First-principles data

HSE06 run on ZrTiCu, (110) film, about 9 Å thick, with Ag for the outermost Cu (remark: doubtful) finished: electron work function = 3.88 eV
LDA run on Ti₃N in R3̄c, (101̄0) face, film thickness 7.3 Å (remark: doubtful: it includes the strain energy of another functional's geometry) finished: surface energy per unit area = 2.72 J m⁻²